Computed values

We ran HSE06 on Au at the Zn position in MgZn3Se4 in P-43m (an ordered alloy) (remark: a lower state may be missing) and found that its emission FWHM at room temperature for electron capture in charge state 0 is 0.29 eV.

When single-layer AlInSSe2 with the α-In2Se3 structure, layer sequence Se–Al–S–In–Se from the bottom (the polar form is the one with its fourfold metal below, in the reversed form with its fourfold metal above, on the polar form's lattice) is calculated with PBEsol (remark: not checked against measurements), the E_VBM − E_vac (top side) is -5.174 eV and the conduction band edge with respect to the vacuum level above the slab is -3.732 eV.